DFT results

When AlInCu$_2$Te$_4$ (No. 121) (temperature: 300) is calculated with Boltzmann equation in r2SCAN+rVV10, the average lattice thermal conductivity at 300 K (r2SCAN+rVV10) is 8.65 W/(m K), the smallest principal value of the lattice thermal conductivity tensor at 300 K from the Boltzmann transport equation with r²SCAN is 7.64 W/(m K), the lattice thermal conductivity anisotropy ratio κ$_{max}$/κ$_{min}$ at 300 K (BTE, r2SCAN) is 1.20, the average phonon linewidth-to-frequency ratio at 300 K from the Boltzmann transport equation with r2SCAN is 1.20 % and the fractional contribution of intermode tunnelling to κ$_{ph}$ at T = 300 K from the phonon Boltzmann equation in r2SCAN is 1.00 %. When ZnTe (F-43m) (temperature: 300) is calculated with Boltzmann equation in r2SCAN+rVV10, the average lattice thermal conductivity at 300 K (r2SCAN+rVV10) is 20.6 W/(m K), the smallest principal value of the lattice thermal conductivity tensor at 300 K from the Boltzmann transport equation with r²SCAN is 20.56 W/(m K), the lattice thermal conductivity anisotropy ratio κ$_{max}$/κ$_{min}$ at 300 K (BTE, r2SCAN) is 1.00, the average phonon linewidth-to-frequency ratio at 300 K from the Boltzmann transport equation with r2SCAN is 1.07 % and the fractional contribution of intermode tunnelling to κ$_{ph}$ at T = 300 K from the phonon Boltzmann equation in r2SCAN is 0.71 %. Measurements on ZnTe (F-43m) find a thermal conductivity of 0.18 W/(cm K) (cubic, 300 K). We ran Boltzmann equation in r2SCAN+rVV10 on Cd$_2$MgSe$_3$ (No. 36) (temperature: 300) and found that its average lattice thermal conductivity at 300 K (r2SCAN+rVV10) is 3.75 W/(m K), its smallest principal value of the lattice thermal conductivity tensor at 300 K from the Boltzmann transport equation with r²SCAN is 3.51 W/(m K), its lattice thermal conductivity anisotropy ratio κ$_{max}$/κ$_{min}$ at 300 K (BTE, r2SCAN) is 1.18, its average phonon linewidth-to-frequency ratio at 300 K from the Boltzmann transport equation with r2SCAN is 1.67 % and its fractional contribution of intermode tunnelling to κ$_{ph}$ at T = 300 K from the phonon Boltzmann equation in r2SCAN is 2.53 %. We ran Boltzmann equation in r2SCAN+rVV10 on GaCu$_3$Te$_4$ (No. 121) (temperature: 300) (remark: without scattering by electrons; metallic, and in good metals electrons carry most of the heat; the lattice part leaves out scattering by electrons, so may be too high) and found that its average lattice thermal conductivity at 300 K (r2SCAN+rVV10) is 12.64 W/(m K), its smallest principal value of the lattice thermal conductivity tensor at 300 K from the Boltzmann transport equation with r²SCAN is 12.34 W/(m K) and its lattice thermal conductivity anisotropy ratio κ$_{max}$/κ$_{min}$ at 300 K (BTE, r2SCAN) is 1.04. When beta-tellurium trioxide (temperature: 300) is calculated with Boltzmann equation in r2SCAN+rVV10, the average lattice thermal conductivity at 300 K (r2SCAN+rVV10) is 63.76 W/(m K), the smallest principal value of the lattice thermal conductivity tensor at 300 K from the Boltzmann transport equation with r²SCAN is 53.43 W/(m K), the lattice thermal conductivity anisotropy ratio κ$_{max}$/κ$_{min}$ at 300 K (BTE, r2SCAN) is 1.58, the average phonon linewidth-to-frequency ratio at 300 K from the Boltzmann transport equation with r2SCAN is 0.60 % and the fractional contribution of intermode tunnelling to κ$_{ph}$ at T = 300 K from the phonon Boltzmann equation in r2SCAN is 1.00 %. When AlCdAgTe$_3$ (No. 122) (temperature: 300) is calculated with Boltzmann equation in r2SCAN+rVV10, the average lattice thermal conductivity at 300 K (r2SCAN+rVV10) is 1.6 W/(m K), the smallest principal value of the lattice thermal conductivity tensor at 300 K from the Boltzmann transport equation with r²SCAN is 1.40 W/(m K), the lattice thermal conductivity anisotropy ratio κ$_{max}$/κ$_{min}$ at 300 K (BTE, r2SCAN) is 1.18, the average phonon linewidth-to-frequency ratio at 300 K from the Boltzmann transport equation with r2SCAN is 2.86 % and the fractional contribution of intermode tunnelling to κ$_{ph}$ at T = 300 K from the phonon Boltzmann equation in r2SCAN is 8.38 %. We ran Boltzmann equation in r2SCAN+rVV10 on InSb (indium antimonide) (temperature: 300) and found that its average lattice thermal conductivity at 300 K (r2SCAN+rVV10) is 15.7 W/(m K), its smallest principal value of the lattice thermal conductivity tensor at 300 K from the Boltzmann transport equation with r²SCAN is 15.75 W/(m K), its lattice thermal conductivity anisotropy ratio κ$_{max}$/κ$_{min}$ at 300 K (BTE, r2SCAN) is 1.00, its average phonon linewidth-to-frequency ratio at 300 K from the Boltzmann transport equation with r2SCAN is 1.00 % and its fractional contribution of intermode tunnelling to κ$_{ph}$ at T = 300 K from the phonon Boltzmann equation in r2SCAN is 1.00 %. When InSb (F-43m) is measured, the thermal conductivity is 16 W/(m K) (300 K, lattice part). When CuGeAsSe (No. 29) (temperature: 300) is calculated with Boltzmann equation in r2SCAN+rVV10, the average lattice thermal conductivity at 300 K (r2SCAN+rVV10) is 7.45 W/(m K), the smallest principal value of the lattice thermal conductivity tensor at 300 K from the Boltzmann transport equation with r²SCAN is 6.98 W/(m K), the lattice thermal conductivity anisotropy ratio κ$_{max}$/κ$_{min}$ at 300 K (BTE, r2SCAN) is 1.16, the average phonon linewidth-to-frequency ratio at 300 K from the Boltzmann transport equation with r2SCAN is 1.70 % and the fractional contribution of intermode tunnelling to κ$_{ph}$ at T = 300 K from the phonon Boltzmann equation in r2SCAN is 2.00 %. We ran Boltzmann equation in r2SCAN+rVV10 on ZnMg$_2$S$_3$ (No. 36) (temperature: 300) and found that its average lattice thermal conductivity at 300 K (r2SCAN+rVV10) is 14.05 W/(m K), its smallest principal value of the lattice thermal conductivity tensor at 300 K from the Boltzmann transport equation with r²SCAN is 12.91 W/(m K), its lattice thermal conductivity anisotropy ratio κ$_{max}$/κ$_{min}$ at 300 K (BTE, r2SCAN) is 1.20, its average phonon linewidth-to-frequency ratio at 300 K from the Boltzmann transport equation with r2SCAN is 0.92 % and its fractional contribution of intermode tunnelling to κ$_{ph}$ at T = 300 K from the phonon Boltzmann equation in r2SCAN is 1.21 %.